Ga4Sn (space group C2/m) / r²SCAN / density of states within about 0.2 eV of the Fermi energy 0.293 states/eV per atom / intraband plasma frequency ωp (isotropic average) 6.890 eV / mean ρ0 × λ over crystal directions 12.45 10⁻¹⁶ Ω m²
Ti2TaGeSi5 (space group C2, monoclinic) / DFT-LDA / density of states within about 0.2 eV of the Fermi energy 0.298 states/eV per atom
VPd (space group Pmma, orthorhombic), under uniaxial strain of -0.75% in the [100] direction / DFT-LDA / density of states within about 0.2 eV of the Fermi energy 1.211 states/eV per atom / average Fermi velocity 2.739 10⁵ m/s
LaAuZn2 (space group R3m, rhombohedral) / HSE12s / density of states within about 0.2 eV of the Fermi energy 0.789 states/eV per atom / average Fermi velocity 4.346 10⁵ m/s
Sr2FeO2F2 (space group I4/mmm, tetragonal), ε = -3.6% along [110], all other strain components zero / r²SCAN / density of states within about 0.2 eV of the Fermi energy 0.196 states/eV per atom / degree of spin polarisation around EF -72.62 % / largest local spin magnetic moment μ_spin 3.266 μB / E_strained − E_unstrained 13.20 meV/atom / uniaxial stress (tension positive) -8.224 GPa
NbCd3 (space group Pm-3m), on the lattice of NbIr3 / SCAN / density of states within about 0.2 eV of the Fermi energy 0.275 states/eV per atom / average Fermi velocity 6.452 10⁵ m/s
TaNb2S2Se4 (space group P3m1), on the lattice of TaPt2S2Se4 / rVV10 / density of states within about 0.2 eV of the Fermi energy 0.858 states/eV per atom
CoMn (space group R-3m, rhombohedral) / r²SCAN / density of states within about 0.2 eV of the Fermi energy 1.548 states/eV per atom / average Fermi velocity 2.656 10⁵ m/s
Lu2SiS (space group R-3m, rhombohedral) / BEEF-vdW / density of states within about 0.2 eV of the Fermi energy 0.249 states/eV per atom / average Fermi velocity 4.780 10⁵ m/s
SbGa3P3As (space group R3m) / r²SCAN / density of states within about 0.2 eV of the Fermi energy 0.317 states/eV per atom
MoZr2TiN4 (space group Cmmm, orthorhombic) / DFT-LDA / density of states within about 0.2 eV of the Fermi energy 0.389 states/eV per atom
VPd2Au (space group P4/mmm) / vdW-DF3-opt1 / density of states within about 0.2 eV of the Fermi energy 0.857 states/eV per atom / average Fermi velocity 4.193 10⁵ m/s
Zr2Zn2Ag2InAl (space group P-4m2, tetragonal) / DFT-LDA / density of states within about 0.2 eV of the Fermi energy 0.375 states/eV per atom
Ba2AgCuAl6 (space group R-3m) / r²SCAN / density of states within about 0.2 eV of the Fermi energy 0.319 states/eV per atom
Nd3BaN (space group Pm-3m, cubic) / AM05+U+SOC / density of states within about 0.2 eV of the Fermi energy 0.984 states/eV per atom / largest local spin magnetic moment μ_spin 2.904 μB / maximum absolute m_orb over all atomic sites 3.074 μB
RuIn2 (space group Fddd) / WC / density of states within about 0.2 eV of the Fermi energy 0.133 states/eV per atom
Hf2ZrSe4Te2 (space group P3m1, trigonal) / LAK / density of states within about 0.2 eV of the Fermi energy 0.131 states/eV per atom
ordered Cd0.5Hg0.5Se (space group P4/mmm, tetragonal) / SCAN / density of states within about 0.2 eV of the Fermi energy 0.306 states/eV per atom / average Fermi velocity 5.711 10⁵ m/s
Nd2Ni2GeSi (space group P-6m2) / r2SCAN+SOC / density of states within about 0.2 eV of the Fermi energy 0.932 states/eV per atom / largest local spin magnetic moment μ_spin 2.773 μB / maximum absolute m_orb over all atomic sites 0.605 μB
Nb2CuGe (space group P4/mmm, tetragonal) / N12 / density of states within about 0.2 eV of the Fermi energy 0.424 states/eV per atom / average Fermi velocity 5.343 10⁵ m/s
TiRuPdGa (space group I-4m2, tetragonal) / HSE / density of states within about 0.2 eV of the Fermi energy 0.234 states/eV per atom / average Fermi velocity 7.208 10⁵ m/s / arithmetic mean of the Voigt and Reuss shear moduli 91.98 GPa / E_VRH 240.6 GPa / elastic stiffness coefficient c11 298.8 GPa / elastic stiffness coefficient c12 154.2 GPa
VIrMn (space group P63/mmc) / GGA-PBEsol / density of states within about 0.2 eV of the Fermi energy 1.037 states/eV per atom / arithmetic mean of the Voigt and Reuss shear moduli 139.5 GPa / E_VRH 362.4 GPa / elastic stiffness coefficient c11 493.6 GPa / elastic stiffness coefficient c12 256.1 GPa / elastic stiffness coefficient c13 146.3 GPa
ZrTiZn (space group I4mm, tetragonal), same cell size and shape as ZrTiAg / HSE / density of states within about 0.2 eV of the Fermi energy 0.784 states/eV per atom / average Fermi velocity 3.824 10⁵ m/s
TiTa4Mo (space group C2/m), +0.75% uniaxial strain along [100] / GAM / density of states within about 0.2 eV of the Fermi energy 1.271 states/eV per atom
AuCu4Pd (space group F-43m, cubic) / TM / density of states within about 0.2 eV of the Fermi energy 0.438 states/eV per atom
iron palladium (FePd) (space group I4_1/amd, tetragonal), (001) biaxial strain, ε = -0.5% / LAK / density of states within about 0.2 eV of the Fermi energy 0.841 states/eV per atom / average Fermi velocity 3.166 10⁵ m/s / degree of spin polarisation around EF -73.63 % / largest local spin magnetic moment μ_spin 3.296 μB; vs measured: unstrained FePd (CuAuI type, P4/mmm): ordered moment = 2.85 μB (for Fe)
MgLa2Y (space group P4mm, tetragonal), (001) biaxial strain, ε = +1.6% / SOGGA / density of states within about 0.2 eV of the Fermi energy 1.237 states/eV per atom / average Fermi velocity 2.881 10⁵ m/s / E_strained − E_unstrained 1.183 meV/atom / avg. in-plane stress (+ = tension) 0.443 GPa
Co7Al (space group Fm-3m, cubic), under uniaxial strain of +0.75% in the [001] direction / DFT-LDA / density of states within about 0.2 eV of the Fermi energy 1.473 states/eV per atom / degree of spin polarisation around EF -57.33 % / largest local spin magnetic moment μ_spin 1.418 μB
HfTaAsP (space group P6_3mc, hexagonal) / GGA-PBEsol / density of states within about 0.2 eV of the Fermi energy 0.389 states/eV per atom / arithmetic mean of the Voigt and Reuss shear moduli 88.26 GPa / E_VRH 224.7 GPa / elastic stiffness coefficient c11 240.7 GPa / elastic stiffness coefficient c12 114.1 GPa / elastic stiffness coefficient c13 129.3 GPa
Hf6Ga2C (space group P4/mmm, tetragonal), same cell size and shape as Ti6Ga2C / DFT-LDA / density of states within about 0.2 eV of the Fermi energy 0.610 states/eV per atom
La2CuAl3 (space group Cm) / vdW-DF3-opt2 / density of states within about 0.2 eV of the Fermi energy 0.515 states/eV per atom
CoW (space group Pm-3m, cubic) / r²SCAN (remark: not the ground state) / density of states within about 0.2 eV of the Fermi energy 0.664 states/eV per atom / degree of spin polarisation around EF 15.56 % / largest local spin magnetic moment μ_spin 1.839 μB